{"formula": "gaseous SnOCl2", "case": "name: dichlorooxotin", "xc": "binary-encounter-Bethe (BEB) theory on G0W0 levels//ωB97X-D3(BJ)", "remark": "not checked against measurements", "electron energy at the ionization cross section maximum [eV]": 71}
{"formula": "gaseous Ga(NEtMe)2", "case": "name: bis(ethylmethylamido)gallium", "xc": "binary-encounter-Bethe (BEB) theory on G0W0 levels//ωB97X-D3(BJ)", "remark": "not checked against measurements", "electron energy at the ionization cross section maximum [eV]": 73}
{"formula": "gaseous MgPh2", "case": "name: diphenylmagnesium", "xc": "binary-encounter-Bethe (BEB) theory on Hartree-Fock orbitals with an ωB97M-V threshold", "remark": "not checked against measurements", "electron energy at the ionization cross section maximum [eV]": 69}
{"formula": "gaseous Si(NMe2)(OMe)2", "case": "name: (dimethylamido)dimethoxosilicon", "xc": "binary-encounter-Bethe (BEB) theory on G0W0 levels//ωB97X-D3(BJ)", "remark": "not checked against measurements", "electron energy at the ionization cross section maximum [eV]": 76}
{"formula": "gaseous AlMe2(OSiMe3)", "case": "name: dimethyl(trimethylsiloxo)aluminium", "xc": "binary-encounter-Bethe (BEB) theory on G0W0 levels//ωB97X-D3(BJ)", "remark": "not checked against measurements", "electron energy at the ionization cross section maximum [eV]": 70}
{"formula": "gaseous Ge(O)Me2", "case": "name: dimethyloxogermanium", "xc": "binary-encounter-Bethe (BEB) theory on G0W0 levels//ωB97X-D3(BJ)", "remark": "not checked against measurements", "electron energy at the ionization cross section maximum [eV]": 74}
{"formula": "gaseous Ge(dmamp)2", "case": "name: bis(1-dimethylamino-2-methyl-2-propoxo)germanium", "xc": "binary-encounter-Bethe (BEB) theory on G0W0 levels//ωB97X-D3(BJ)", "remark": "not checked against measurements", "electron energy at the ionization cross section maximum [eV]": 74}
{"formula": "gaseous Al(CH2SiMe3)Cl2", "case": "name: dichloro(trimethylsilylmethyl)aluminium", "xc": "binary-encounter-Bethe (BEB) theory on G0W0 levels//ωB97X-D3(BJ)", "remark": "not checked against measurements", "electron energy at the ionization cross section maximum [eV]": 68}
{"formula": "gaseous CF3COOH", "case": "name: trifluoroacetic acid", "xc": "binary-encounter-Bethe (BEB) theory on G0W0 levels//ωB97X-D3(BJ)", "remark": "not checked against measurements", "electron energy at the ionization cross section maximum [eV]": 110}
{"formula": "gaseous CF2BrI", "case": "name: bromodifluoroiodomethane", "xc": "binary-encounter-Bethe (BEB) theory on G0W0 levels//ωB97X-D3(BJ)", "remark": "not checked against measurements", "electron energy at the ionization cross section maximum [eV]": 73}
{"formula": "gaseous InCl2I", "case": "name: dichloroiodoindium", "xc": "binary-encounter-Bethe (BEB) theory on G0W0 levels//ωB97X-D3(BJ)", "remark": "not checked against measurements", "electron energy at the ionization cross section maximum [eV]": 66}
{"formula": "gaseous CF2ICF2I", "case": "name: tetrafluoro-1,2-diiodoethane", "xc": "binary-encounter-Bethe (BEB) theory on G0W0 levels//ωB97X-D3(BJ)", "remark": "not checked against measurements", "electron energy at the ionization cross section maximum [eV]": 78}
{"formula": "gaseous Al(EtCp)", "case": "name: (ethylcyclopentadienyl)aluminium", "xc": "binary-encounter-Bethe (BEB) theory on G0W0 levels//ωB97X-D3(BJ)", "remark": "not checked against measurements", "electron energy at the ionization cross section maximum [eV]": 66}
{"formula": "gaseous Ga(OH)(Me-amd)2", "case": "name: bis(N,N'-dimethylacetamidinato)(hydroxo)gallium", "xc": "binary-encounter-Bethe (BEB) theory on G0W0 levels//ωB97X-D3(BJ)", "remark": "not checked against measurements", "electron energy at the ionization cross section maximum [eV]": 76}
{"formula": "gaseous GeCl2(PMe3)", "case": "name: dichloro(trimethylphosphine)germanium", "xc": "binary-encounter-Bethe (BEB) theory on G0W0 levels//ωB97X-D3(BJ)", "remark": "not checked against measurements", "electron energy at the ionization cross section maximum [eV]": 64}
{"formula": "gaseous SeH(OEt)", "case": "name: ethoxohydridoselenium", "xc": "binary-encounter-Bethe (BEB) theory on G0W0 levels//ωB97X-D3(BJ)", "remark": "not checked against measurements", "electron energy at the ionization cross section maximum [eV]": 72}